DFT results

r²SCAN with HSE06 band edges predicts that MgGa2 on ZnO(0001) (remark: this method failed its lab check) has an electron barrier of -1.23 eV and a hole barrier of 3.73 eV.
r²SCAN+rVV10 with HSE06 band edges gives the tetragonal Fe2B(001)/rhombohedral CdCN2(01-12) interface (remark: this method failed a lab check: a barrier's change between two metals on one substrate) an electron barrier of 1.18 eV and a hole barrier of 2.42 eV.
r²SCAN+rVV10 predicts that the V(110)/rutile-structured SnO2(110) interface (remark: the interface didn't stay intact; this method failed its lab check) has a work of separation of 4.97 J/m², a work of adhesion (at most twice the metal's surface energy) of 4.97 J/m² and a contact angle of 46 degrees.
r²SCAN predicts that a crystalline Ir3Zn gate electrode on Al2O3, with 7 interfacial O atoms per nm² (remark: a learned potential made the glass) has a work function of the parted electrode of 5.497 eV and a unrelaxed work of separation of 1.900 J/m².